First-principles data

Crystal; Symmetry; Theory; Remark; Result; measured
Ga2AlCrO6; R3, #146; r2SCAN+U and HSE06; signs depend on the cell's orientation; "d11 -0.3 pC/N; d14 -0.7 pC/N; d15 -4.3 pC/N; d22 -1.1 pC/N; d31 -1.0 pC/N; d33 1.4 pC/N"; -
SrSi7N10; Pc; DFT (r2SCAN); signs depend on the cell's orientation; "d31 1.6 pC/N; d32 0.9 pC/N; d33 1.8 pC/N; d35 4.1 pC/N"; -
Na2CdGe2S6; Cc, #9; DFT (r2SCAN); signs depend on the cell's orientation; "d11 4.3 pC/N; d12 -4.2 pC/N; d13 3.5 pC/N; d15 5.5 pC/N; d24 4.8 pC/N; d26 -10.0 pC/N"; -
hexagonal samarium phosphate; -; DFT (r2SCAN); signs depend on the cell's orientation; d14 0.9 pC/N; -
ReTeS; F-43m; DFT (r2SCAN); signs depend on the cell's orientation; d14 -1.2 pC/N; -
MgAl2Te2Se2; P1, #1; r2SCAN+rVV10 and r2SCAN; signs depend on the cell's orientation; "d31 -1.5 pC/N; d32 1.7 pC/N; d33 -0.1 pC/N; d34 1.9 pC/N; d35 0.5 pC/N; d36 -7.4 pC/N"; -
MgZn3Te4; I-42m, #121; r2SCAN+rVV10 and r2SCAN; signs depend on the cell's orientation; "d14 -0.2 pC/N; d36 0.1 pC/N"; -
tetragonal lead titanate; P4mm, #99; DFT (r2SCAN); signs depend on the cell's orientation; "d15 61.0 pC/N; d31 -16.6 pC/N; d33 105 pC/N"; piezoelectric coefficient d15 = 61 pC/N (tetragonal), piezoelectric coefficient d31 = -25 pC/N (tetragonal perovskite), piezoelectric coefficient d33 = 56 pC/N (perovskite, practical ceramic, possibly modified)
α-cristobalite GeO2; P41212; DFT (r2SCAN); signs depend on the cell's orientation; d14 0.4 pC/N; -
BaSrSi4O4N4; P1, #1; DFT (r2SCAN); signs depend on the cell's orientation; "d11 -0.1 pC/N; d12 -0.7 pC/N; d13 1.0 pC/N; d14 0.4 pC/N; d15 -6.5 pC/N; d16 5.1 pC/N"; -
Ba4CaCu2O6(CO3); Amm2, #38; DFT (r2SCAN); "Its Cu is formally divalent, but has no moment here. Opposed spins weren't tried, and may lie lower and have a far wider gap, so this state and its values may be false; signs depend on the cell's orientation"; "d15 0.2 pC/N; d24 -0.2 pC/N; d31 0.5 pC/N; d32 0.6 pC/N; d33 0.8 pC/N"; -
KZn(CO3)F; P-6c2, #188; DFT (r2SCAN); signs depend on the cell's orientation; d22 -1.8 pC/N; -
Hg2SnSe4; I-4, #82; r2SCAN+rVV10 and r2SCAN; signs depend on the cell's orientation; "d14 19.6 pC/N; d15 0.0 pC/N; d31 -4.4 pC/N; d36 15.6 pC/N"; -
InPSe3S; P1, #1; r2SCAN+rVV10 and r2SCAN; signs depend on the cell's orientation; "d11 0.9 pC/N; d12 2.0 pC/N; d13 -0.8 pC/N; d14 1.1 pC/N; d15 -1.0 pC/N; d16 1.0 pC/N"; -
Ca2InAlO5; Cmc2_1, #36; DFT (r2SCAN); signs depend on the cell's orientation; "d15 4.1 pC/N; d24 4.8 pC/N; d31 1.4 pC/N; d32 -5.9 pC/N; d33 15.2 pC/N"; -
CsTi3O(PO4)(P2O7)2; Cm; DFT (r2SCAN); signs depend on the cell's orientation; "d11 -0.9 pC/N; d12 0.8 pC/N; d13 -0.2 pC/N; d15 -1.4 pC/N; d24 -8.2 pC/N; d26 0.8 pC/N"; -
Ca2GeSiN4; I-4, #82; DFT (r2SCAN); signs depend on the cell's orientation; "d14 5.2 pC/N; d15 0.9 pC/N; d31 0.5 pC/N; d36 87.3 pC/N"; -
Ba2LaInSe5; Cmc21; r2SCAN+rVV10 and r2SCAN; signs depend on the cell's orientation; "d15 1.6 pC/N; d24 9.6 pC/N; d31 -0.6 pC/N; d32 8.9 pC/N; d33 -5.9 pC/N"; -
Tm3Au3Sb4; I-43d; DFT (r2SCAN); signs depend on the cell's orientation; d14 -24.0 pC/N; -
CAs2O5; P1; r2SCAN+rVV10 and r2SCAN; signs depend on the cell's orientation; "d11 -17.1 pC/N; d12 3.3 pC/N; d13 -1.3 pC/N; d14 7.5 pC/N; d15 -6.8 pC/N; d16 2.6 pC/N"; -
SrCaMgP2; Cmc2_1, #36; r2SCAN+rVV10 and r2SCAN; signs depend on the cell's orientation; "d15 1.1 pC/N; d24 6.5 pC/N; d31 -0.1 pC/N; d32 14.0 pC/N; d33 -23.0 pC/N"; -
LaIrSbO6; P312, #149; PBEsol+U; signs depend on the cell's orientation; "d14 5.0 pC/N; d22 -3.4 pC/N"; -
Sr2Al2SiO7; P2_1, #4; DFT (r2SCAN); signs depend on the cell's orientation; "d34 -0.7 pC/N; d36 5.0 pC/N"; -
CsSi(P2O7)F; P2_1, #4; DFT (r2SCAN); signs depend on the cell's orientation; "d34 -15.4 pC/N; d36 -0.5 pC/N"; -
SrCaZnBi2; Cmc2_1, #36; r2SCAN+rVV10 and r2SCAN; signs depend on the cell's orientation; "d15 3.8 pC/N; d24 14.3 pC/N; d31 5.5 pC/N; d32 9.4 pC/N; d33 -19.9 pC/N"; -
YAgSe2; P-42_1m, #113; DFT (r2SCAN); signs depend on the cell's orientation; "d14 0.8 pC/N; d36 -10.6 pC/N"; -
BaAu2SnSe3S; P1; r2SCAN+rVV10 and r2SCAN; signs depend on the cell's orientation; "d31 0.4 pC/N; d32 -2.5 pC/N; d33 2.4 pC/N; d34 -3.0 pC/N; d35 -4.2 pC/N; d36 -0.3 pC/N"; -
NiP2O7; P2_1, #4; r2SCAN+U; signs depend on the cell's orientation; "d14 0.8 pC/N; d16 2.0 pC/N; d21 -0.8 pC/N; d22 -4.1 pC/N; d23 5.7 pC/N; d25 -3.6 pC/N"; -
KCd(NO2)3; R3, #146; DFT (r2SCAN); signs depend on the cell's orientation; "d11 11.1 pC/N; d14 -7.0 pC/N; d15 -9.1 pC/N; d22 -3.1 pC/N; d31 1.4 pC/N; d33 -6.2 pC/N"; -
Mg2Co3O8; P6_3mc, #186; r2SCAN+U and HSE06; signs depend on the cell's orientation; "d15 4.2 pC/N; d31 0.8 pC/N; d33 -1.3 pC/N"; -
ZnBe2Te3; Cc; DFT (r2SCAN); signs depend on the cell's orientation; "d11 1.6 pC/N; d12 -1.6 pC/N; d13 0.0 pC/N; d15 2.2 pC/N; d24 2.0 pC/N; d26 -3.0 pC/N"; -
Zn4MnTe5; I-4, #82; r2SCAN+rVV10 and PBEsol+U; signs depend on the cell's orientation; "d14 -1.1 pC/N; d15 -0.9 pC/N; d31 -0.4 pC/N; d36 -1.0 pC/N"; -